DFT results

compound; symmetry; case; theory; remark; result
BiKSTe; R3m; neutral Bi-on-S antisite defect (Bi_{S}), supercell size: 28 atoms; LDA; -; "calculated largest energy gap near the Fermi level 0.752 eV; calculated E_gap (HOMO-LUMO) 0.000 eV"
Ti3Cu2O; P4132; (001) surface, 10.0 Å film; HSE06; -; electronic DOS in a window of about ±0.2 eV centered on the Fermi energy 0.570 states/eV per atom
CuPt5Co4; P4/mmm; Co-site Fe (Fe_{Co}) (site 2 of 2), 25% Fe doping; PBEsol+DMFT; -; "highest long-lived on-site d-electron moment in the paramagnetic (PM) phase 2.709 μB; max. d-shell μ_inst 2.911 μB"
Sn4Au3; -; (100) film, thickness t ≈ 8 Å (ordered-cell indices), Bi substitution at the outermost Sn sites; HSE06; -; electronic DOS in a window of about ±0.2 eV centered on the Fermi energy 0.416 states/eV per atom
Hf2N2O; I4/mmm; -; mTASK; -; calculated band gap Eg 2.97 eV
ZnCaBa; P4/nmm; (110) face, t_film = 5.4 Å; PBEsol; -; surface formation energy 0.49 J/m2
Mn2CaNAs; Cmcm; neutral Mn-on-Ca antisite defect (Mn_{Ca}), 30-atom supercell, elemental reference states; r2SCAN+rVV10; doubtful: it includes the strain energy of another functional's geometry; E_form 3.07 eV
BiSnCuTe3; P2_1/m; (010) face, t_film = 4.2 Å; PBEsol; -; surface formation energy 0.25 J/m2
ZnHgS2; Pm; -; HSE06; -; "calculated largest energy gap near the Fermi level 1.397 eV; calculated E_gap (HOMO-LUMO) 1.397 eV"
TiAuAl; P63/mmc; -; r²SCAN; -; electronic DOS in a window of about ±0.2 eV centered on the Fermi energy 0.863 states/eV per atom
HfTi2ZrO8; I-4; -; r²SCAN; doubtful; formation energy per atom -3.54 eV atom⁻¹
La3RhIn3Sn2; P-62m; (10-10) surface, 19.9 Å film; rev-vdW-DF2; doubtful: it includes the strain energy of another functional's geometry; surface formation energy 0.87 J/m2
SnGe3Te4; R3m; neutral Ge vacancy (V_{Ge}), 32-atom supercell, elemental reference states; PBEsol; -; E_form 0.54 eV
Ga4In4S3Se5; P3m1; neutral S vacancy (V_{S}) (site 3 of 3), 48-atom supercell, elemental reference states; LDA; doubtful: it includes the strain energy of another functional's geometry; E_form 2.78 eV
IrPTe; P2_1/c; (001) face, t_film = 6.0 Å; r²SCAN; -; surface formation energy 0.98 J/m2
V4MgS8; F-43m; (001) face, t_film = 9.7 Å; HLE16; -; E_vac − E_CBM 7.39 eV